1. In2CdGeO6 (P-6m2): r²SCAN formation enthalpy -1.51 eV per atom
2. AuCoSi2 (Pmn21): PBE formation enthalpy -0.13 eV per atom
3. Mg2CrO4 (I4/mmm): PBE formation enthalpy -2.02 eV per atom
4. ZnPtLa2Ge2 (P-6m2): PET-OMAD-S (machine-learned potential) formation enthalpy -0.94 eV per atom